| compound | space group | method | bulk modulus [GPa] | observed |
|---|---|---|---|---|
| hexagonal Cu<sub>2</sub>ZrSn | P6<sub>3</sub>/mmc, hexagonal | r2SCAN | 128 | - |
| Tl2SnSb2Se6 | P-31m | PBEsol | 34 | - |
| MgSnF6 | R-3 | r2SCAN+rVV10 | 30 | - |
| cubic SrTiO3 | Pm-3m | r2SCAN | 190 | bulk modulus 176 GPa |
| BaSr2O3 | P-3m1 | r2SCAN | 86 | - |
| rhombohedral Hf<sub>2</sub>Mn<sub>3</sub>Ni | R-3m, rhombohedral | r2SCAN | 112 | - |
| BaCa2Ti2H14 | I4/mmm | r2SCAN | 59 | - |
| monoclinic Li<sub>3</sub>Cu(CO<sub>3</sub>)(PO<sub>4</sub>) | P2<sub>1</sub>/m, monoclinic | r2SCAN+U | 81 | - |
| tetragonal Mn<sub>2</sub>GaGe | P4/mmm, tetragonal | r2SCAN | 78 | - |
| triclinic LiMo<sub>8</sub>O<sub>12</sub>(PO<sub>4</sub>)<sub>8</sub> | P-1, triclinic | r2SCAN+U | 55 | - |
| triclinic Li<sub>6</sub>Cu<sub>9</sub>(PO<sub>4</sub>)<sub>8</sub> | P-1, triclinic | r2SCAN+U | 74 | - |
| tetragonal LiHf<sub>2</sub>H<sub>6</sub> | I4/mmm, tetragonal | r2SCAN | 85 | - |
| orthorhombic LuCoAl | Amm2, orthorhombic | r2SCAN | 99 | - |
| La2Ni2O5 | C2/c | r2SCAN+U | 136 | - |
| LiNbO2 | P63/mmc | r2SCAN | 167 | - |
| SmRhSn | P-62m | r2SCAN | 112 | - |
| cubic Ti<sub>6</sub>Co<sub>7</sub>Al<sub>17</sub> | Fm-3m, cubic | r2SCAN | 152 | - |
| monoclinic Ca<sub>2</sub>(CN<sub>2</sub>)I<sub>2</sub> | C2/m, monoclinic | r2SCAN+rVV10 | 22 | - |
| rhombohedral Zr<sub>4</sub>MoC<sub>5</sub> | R-3m, rhombohedral | r2SCAN | 252 | - |
| tetragonal VTcGa | P4/mmm, tetragonal | r2SCAN | 174 | - |
| monoclinic Mg<sub>3</sub>Te<sub>2</sub>Se | Cc, monoclinic | r2SCAN+rVV10 | 42 | - |
| triclinic NaB<sub>3</sub>S<sub>5</sub> | P1, triclinic | r2SCAN+rVV10 | 31 | - |
| Mg2Rh5BeB2 | P4/mbm | r2SCAN | 200 | - |
| trigonal RaMn<sub>2</sub>Sb<sub>2</sub> | P-3m1, trigonal | r2SCAN | 41 | - |
| orthorhombic Ni<sub>5</sub>GeO<sub>4</sub>(BO<sub>3</sub>)<sub>2</sub> | Pnma, orthorhombic | r2SCAN+U | 193 | - |
| tetragonal Fe<sub>2</sub>CoAl<sub>4</sub> | I4/mmm, tetragonal | r2SCAN | 113 | - |
| monoclinic GdMo<sub>2</sub>SbO<sub>9</sub> | C2/c, monoclinic | r2SCAN+U | 50 | - |
| Cr4Al | R-3m | r2SCAN | 114 | - |
| rhombohedral Sr<sub>2</sub>Ca(PO<sub>4</sub>)<sub>2</sub> | R-3m, rhombohedral | r2SCAN | 101 | - |
| BaCa2As2 | P-3m1 | r2SCAN+rVV10 | 40 | - |
| tetragonal GdNi<sub>2</sub>P<sub>2</sub> | I4/mmm, tetragonal | r2SCAN | 152 | - |
| cubic lithium zinc antimonide | F-43m, cubic | r2SCAN | 47 | - |